Simulation summary

[a mean-field microkinetic model on RPBE//rev-vdW-DF2 (worse than guessing on published processes)] thermal ALD of Ru on Ru(0001) from Ru(Me-amd)2(CO)2, then O2, doses: 10 Pa for 2 s then 100 Pa for 10 s, with 5 s purges, Me-amd: N,N'-dimethylacetamidinate (remark: this model missed its lab check; the model has no sink for the precursor's carbon, so any that stays limits growth; no growth of Ru, with solid RuO2 favoured; that may be false, as this functional puts deposition too far uphill): net areal density of Ru atoms added per cycle at 100 °C = 0.00 atoms/nm², net areal density of Ru atoms added per cycle at 200 °C = 0.00 atoms/nm², net areal density of Ru atoms added per cycle at 300 °C = 0.00 atoms/nm²